Computed values

compound; system; method; remark; Arrhenius desorption activation energy of the intact molecule at 250 °C [eV]; log10 of the first-order rate constant for molecular desorption in s⁻¹ at 150 °C; log10 of the first-order rate constant for molecular desorption in s⁻¹ at 250 °C; log10 of the first-order rate constant for molecular desorption in s⁻¹ at 350 °C; log10 of the first-order rate constant for molecular desorption in s⁻¹ at 450 °C
amorphous HfO2 with 6.7 OH per nm²; "H2O adsorbed on a full inhibitor layer of aniline (bound by aniline + OH* → C6H6N* + H2O; 4.2 per nm²), 1.19 nm² cell"; transition-state theory on HSE06-D3(BJ)//r2SCAN+rVV10; "r2SCAN+rVV10 missed its lab check on layers' densities and losses; one patch of a glass that a learned potential made"; 0.82; 6.5; 8.4; 9.6; 10.5